{"formula": "MoO2Cl2 adsorbed on bare Ru(10-10)", "case": "coverage 1.09 per nm², intact", "xc": "r2SCAN+rVV10", "remark": "at best metastable, as a reacted form is lower in r2SCAN+rVV10", "shortest Mo-Ru bond length between adsorbate and surface [Å]": 2.54, "shortest Cl-Ru bond length between adsorbate and surface [Å]": 2.49, "shortest O-Ru bond length between adsorbate and surface [Å]": 1.97, "largest Mo-Cl bond length change upon adsorption [Å]": 0.357, "largest Mo-O bond length change upon adsorption [Å]": 0.253}